{"compound": "K2Rb2SeSO6", "space_group": "P3m1", "method": "SevenNet-0 (machine-learned potential)", "remark": "doubtful: the cell and its end members may not have kept one structure", "energy of mixing from K4SeSO6 and Rb4SeSO6 in the P3m1 structure [meV/atom]": -6.023}
{"compound": "KRb3SeSO6", "space_group": "P3m1", "method": "HSE", "remark": "doubtful: it includes the strain energy of another functional's geometry", "energy of mixing from K4SeSO6 and Rb4SeSO6 in the P3m1 structure [meV/atom]": -11.73}